Computed values

According to r2SCAN, fluorine diffusing interstitially in orthorhombic IrSi (space group #62) (at rest F takes a site of Si and pushes that atom out, at the highest saddle for diffusion in three dimensions, F next to 2 Si and 3 Ir) has a closest F-Si contact of 2.03 Å, a closest F-Ir contact of 2.15 Å, a shortest distance from F to any Ir site of the undistorted host lattice of 1.64 Å and a jump length λ of the fluorine atom of 1.52 Å.